ωB97M-V/C-PCM//B3LYP-D4 gives the aqueous Si(OH)3-H + OH⁻ reaction (Si-H bond broken) (3 added explicit waters, c(etchant) = 1 mol/L, along the associative path) (remark: this method missed its lab check) a Gibbs energy barrier at 25 °C (largest rise from the reactants or any minimum reached first) of 46.4 kJ/mol and a log10 of the Eyring rate per bond in s⁻¹ (25 °C, 1 mol/L of etchant) of 4.7.

rev-vdW-DF2 gives one Ti atom filling a single Al vacancy 4.9 Å beneath the Al/Sc-terminated (111) facet of Al3Sc a height of Ti above the clean surface's top atoms of -4.89 Å, a displacement of Ti from the lattice site of 0.03 Å, a distance from Ti to the nearest Al of 2.83 Å, a distance from Ti to the nearest Sc of 2.93 Å, a Bader charge of Ti of 0.58 e and a largest displacement of a host atom of 0.10 Å.

r2SCAN on r2SCAN+rVV10 geometries gives a free-standing (001) film of 6 cation layers cut from antipolar orthorhombic (Pbca) Hf0.5Zr0.5O2 (indexed on a 10.0 × 5.2 × 5.1 Å cell, Hf and Zr in alternate planes, with 5 H2O taken up on each face per 53 Å² cell) (remark: not checked against measurements) an energy relative to the bulk monoclinic (P21/c) phase and free H2O at 0 K of -67.2 meV per cation and an energy of the crystal that it was cut from relative to the bulk monoclinic (P21/c) phase of 41.3 meV per cation.

LC-ωPBE-D3(BJ)/SMD//B3LYP-D4 with no outer waters gives the aqueous conversion of [SnCl2(H2O)4]²⁺ (octahedral, singlet) to [SnCl2(H2O)5]²⁺ (pentagonal bipyramidal, singlet) (balanced with H2O(l)) (remark: not checked against measurements) a standard Gibbs energy change at 25 °C of 18.5 kJ/mol.